Computed values

crystal; space group; case; method; peak relaxation-time-normalized power factor at 300 K [×10¹⁰ W/(m K² s)]; peak relaxation-time-normalized power factor at 600 K [×10¹⁰ W/(m K² s)]; peak relaxation-time-normalized power factor at 900 K [×10¹⁰ W/(m K² s)]
Zn₃In₂S₆; P3m1; p-type carriers; HSE06 + SOC; 5.8; 12; 17
LuBiO₄; P2/c; p-type carriers; HSE06 + SOC; 12; 31; 43